DFT results

Compound	Space group	Method	Bulk modulus B [GPa]
CuAlSnS4	Imma	r2SCAN	87
GdCu4In	F-43m	PBE	100